{"formula": "free-standing Hf0.5Zr0.5O2 slab (parent phase: tetragonal P42/nmc, orientation: (100), cation layers: 4)", "case": "Miller indices referred to a 3.6 × 3.6 × 5.2 Å cell, alternating Hf and Zr planes, clean surface", "xc": "r²SCAN+rVV10", "remark": "not checked against measurements; the film left that phase as it relaxed, and what it became depends on the search", "spacing between cation layers 1 and 2 (counted from the surface, mean of both faces) [Å]": 1.113, "spacing between cation layers 2 and 3 (counted from the surface, mean of both faces) [Å]": 2.613}
{"formula": "free-standing ZrO2 slab (parent phase: tetragonal P42/nmc, orientation: (110), cation layers: 6)", "case": "indexing cell: 3.6 × 3.6 × 5.2 Å, adsorbates: none", "xc": "r²SCAN+rVV10", "remark": "not checked against measurements; it may have no barrier to the lower form; only metastable", "spacing between cation layers 1 and 2 (counted from the surface, mean of both faces) [Å]": 2.604, "spacing between cation layers 2 and 3 (counted from the surface, mean of both faces) [Å]": 2.571, "spacing between cation layers 3 and 4 (counted from the surface, mean of both faces) [Å]": 2.562}
{"formula": "a free-standing (111) film of 4 cation layers cut from non-polar orthorhombic (Pbcn) HfO2", "case": "indexed on a 4.9 × 5.7 × 5.2 Å cell, bare", "xc": "r²SCAN+rVV10", "remark": "not checked against measurements; it may have no barrier to the lower form; only metastable", "spacing between cation layers 1 and 2 (counted from the surface, mean of both faces) [Å]": 3.017, "spacing between cation layers 2 and 3 (counted from the surface, mean of both faces) [Å]": 3.036}